{"formula": "RbSmSe2", "sg": "R-3m", "case": "carriers: both", "xc": "PBEsol, with HSE06's band energies", "electrons' density-of-states mass on HSE06's bands [mₑ]": 1.30, "hole mobility from full matrix elements, along the best axis [cm²/(V s)]": 24, "hole mobility in the basal plane, where the crystal is tetragonal, trigonal or hexagonal [cm²/(V s)]": 24, "hole mobility along c, where the crystal is tetragonal, trigonal or hexagonal [cm²/(V s)]": 8, "weighted hole mobility, the mobility times the density-of-states mass to the power 3/2 [cm²/(V s)]": 30, "momentum relaxation time of holes [fs]": 8}
{"formula": "Cu3K3P2", "sg": "#166", "case": "carriers: electrons", "xc": "PBEsol, with HSE06's band energies", "electrons' density-of-states mass on HSE06's bands [mₑ]": 1.06}
{"formula": "ilmenite-type CaO3Sn", "case": "carriers: electrons", "xc": "PBEsol, with HSE06's band energies", "electrons' density-of-states mass on HSE06's bands [mₑ]": 0.39}